A W substitutional on Ti (WTi) (site 2 of 3) in C$_3$HfNTi$_3$ (space group No. 160) (1 in every 12 substituted) was studied in PBEsol, where its lattice constant a equals 3.091 Å, its lattice constant c equals 30.00 Å, its mean distance from the doped site to its 6 nearest neighbours equals 2.165 Å and its change in volume per atom equals -0.065 %.